First-principles data

MgZnNF (space group P-6m2) by DFT-PBEsol -> lattice constant a 3.510 Å, lattice constant c 4.460 Å, density 4.282 g/cm³, mean distance to the nearest neighbour 2.027 Å, shortest distance from Zn to its first shell of neighbours 2.027 Å, longest distance from Zn to its first shell of neighbours 2.230 Å